First-principles data

crystal; space group; system; method; density of electronic states g(E) within roughly 0.2 eV on either side of the Fermi level [states/eV per atom]
HfZrSi2; Pmc21; -; PW91; 0.251
Heusler SnNi2Li(110); -; 8.5 Å thick film; DFT (LDA); 0.558